Within a learned potential, Reuss's bound at 300 K, on a structure that the potential relaxed and DFT didn't, ZrRh$_4$Ir (P4/mmm, No. 123) is found to have a MLIP-predicted bulk modulus (Reuss average) at 300 K of 247.8 GPa. ordered Ge$_{0.625}$Si$_{0.375}$O$_2$ (Cmmm, No. 65) was studied in a learned potential, Reuss's bound at 300 K, on a structure that the potential relaxed and DFT didn't, where its MLIP-predicted bulk modulus (Reuss average) at 300 K equals 270.4 GPa.